Calculated properties

Q: What does HSE06 on r²SCAN geometries give for an O atom (bonded to 1 Ga and 3 Zn at 1.85 to 2.07 Å) in amorphous Ga-Zn oxide (Ga:Zn = 1:2) (defect-free, quenched sample 1) (remark: such values missed their lab check; a learned potential made the glass)?
A: The ¹⁷O quadrupole coupling C_Q (eQV_zz/h) is -2.51 MHz.